{"compound": "CrCoPt₂", "space_group": "P4/mmm", "system": "Cu_Co, 1 in 8", "method": "SCAN+rVV10", "density of states within about 0.4 eV of the Fermi level [states/eV per atom]": 0.777, "spin polarisation near the Fermi level [%]": 20.15, "net spin moment of the cell [μB]": 40.02, "largest spin moment on one atom [μB]": 3.103}
{"compound": "Th3Pt4", "space_group": "R-3", "method": "MS-PBEl", "density of states within about 0.4 eV of the Fermi level [states/eV per atom]": 0.639}
{"compound": "Nb₂CrFe₂Ru", "space_group": "C2/m", "method": "r²SCAN", "remark": "doubtful", "density of states within about 0.4 eV of the Fermi level [states/eV per atom]": 1.062, "spin polarisation near the Fermi level [%]": -15.31, "largest spin moment on one atom [μB]": 2.012}
{"compound": "Sn₂Si₄CGe₅", "space_group": "R3", "method": "r²SCAN", "density of states within about 0.4 eV of the Fermi level [states/eV per atom]": 0.098}
{"compound": "In4Au3SnBi", "space_group": "P3m1", "system": "Zn substituting for In (site 4 of 4), 1 in 16", "method": "rev-vdW-DF2", "density of states within about 0.4 eV of the Fermi level [states/eV per atom]": 0.371}
{"compound": "ScPd2Ag", "space_group": "P4/mmm", "system": "Cd substituting for Ag, 1 in 8", "method": "r²SCAN", "density of states within about 0.4 eV of the Fermi level [states/eV per atom]": 0.587}
{"compound": "RhPt2Bi4", "space_group": "C2/m", "system": "neutral Bi-on-Rh antisite, 28-atom cell", "method": "HSE03", "density of states within about 0.4 eV of the Fermi level [states/eV per atom]": 0.431}
{"compound": "Heusler Co₂MnGa", "space_group": "Fm3̄m", "experimental value": "ordered moment 3 μB (L21, for Mn)", "method": "PBEsol", "density of states within about 0.4 eV of the Fermi level [states/eV per atom]": 0.705, "spin polarisation near the Fermi level [%]": 59.16, "largest spin moment on one atom [μB]": 2.660}
{"compound": "Y3Se2", "space_group": "R-3m", "system": "neutral Y vacancy (3-fold site), 35-atom cell", "method": "LDA", "density of states within about 0.4 eV of the Fermi level [states/eV per atom]": 0.779}
{"compound": "In₇Sn₃", "space_group": "P6₃mc", "system": "Pb_In (6-fold site), 1 in 28", "method": "HSE06", "density of states within about 0.4 eV of the Fermi level [states/eV per atom]": 0.436}
{"compound": "Pd₅Si", "space_group": "Cmcm", "system": "neutral V_Si, 36-atom cell", "method": "r²SCAN+D3(BJ)", "density of states within about 0.4 eV of the Fermi level [states/eV per atom]": 0.723}
{"compound": "DyPtSb", "space_group": "F4̄3m", "method": "PBEsol", "density of states within about 0.4 eV of the Fermi level [states/eV per atom]": 1.971, "spin polarisation near the Fermi level [%]": -91.24, "largest spin moment on one atom [μB]": 4.798}
{"compound": "Cu3Au-type Ni₃In", "system": "Mn_In, 1 in 8", "method": "optB86b-vdW", "density of states within about 0.4 eV of the Fermi level [states/eV per atom]": 1.128, "net spin moment of the cell [μB]": 8.195, "largest spin moment on one atom [μB]": 2.833}
{"compound": "D022 TaAl3", "space_group": "I4/mmm", "method": "r²SCAN+rVV10", "density of states within about 0.4 eV of the Fermi level [states/eV per atom]": 0.157}
{"compound": "SrLaIr₂Ga₂", "space_group": "P3̄m1", "system": "Cu_Ir, 1 in 8", "method": "r²SCAN+SOC", "density of states within about 0.4 eV of the Fermi level [states/eV per atom]": 0.564}
{"compound": "SrMg₂Zn₉", "space_group": "C2/m", "system": "neutral V_Zn (site 1 of 3), 36-atom cell", "method": "HSE06", "density of states within about 0.4 eV of the Fermi level [states/eV per atom]": 0.229}
{"compound": "NiGa₄Al", "space_group": "I4/mcm", "method": "TM", "remark": "doubtful", "density of states within about 0.4 eV of the Fermi level [states/eV per atom]": 0.224}
{"compound": "Zr₂TiNb₃N₆", "space_group": "P3m1", "system": "neutral V_Zr (site 2 of 2), 48-atom cell", "method": "PBEsol", "density of states within about 0.4 eV of the Fermi level [states/eV per atom]": 0.363}
{"compound": "CaNi₂", "space_group": "P6₃/mmc", "method": "HSE06", "density of states within about 0.4 eV of the Fermi level [states/eV per atom]": 0.352}
{"compound": "Ti₂RuB₂", "space_group": "P4/mbm", "system": "neutral Ru_Ti, 30-atom cell", "method": "PBEsol", "density of states within about 0.4 eV of the Fermi level [states/eV per atom]": 0.419}
{"compound": "VMn₃Te₈", "system": "Ga_Mn in a sheet, 1 in 9", "method": "HSE06", "density of states within about 0.4 eV of the Fermi level [states/eV per atom]": 0.243, "spin polarisation near the Fermi level [%]": 36.21, "largest spin moment on one atom [μB]": 3.947}
{"compound": "La₂Ir₂RhHg", "space_group": "C2/m", "method": "HSE12s", "density of states within about 0.4 eV of the Fermi level [states/eV per atom]": 0.534, "energy of mixing from La2Rh3Hg and La2Ir3Hg in the R-3m structure [meV/atom]": 0.468}
{"compound": "TiHf2NbO8", "space_group": "P1", "system": "neutral Hf vacancy (site 1 of 2), 36-atom cell", "method": "r²SCAN", "density of states within about 0.4 eV of the Fermi level [states/eV per atom]": 0.003, "net spin moment of the cell [μB]": 1, "largest spin moment on one atom [μB]": 0.535}
{"compound": "TiNb2TaC4", "space_group": "P4/mmm", "system": "neutral C vacancy (next to 4 Nb and 2 Ta), 32-atom cell", "method": "r²SCAN", "density of states within about 0.4 eV of the Fermi level [states/eV per atom]": 0.316}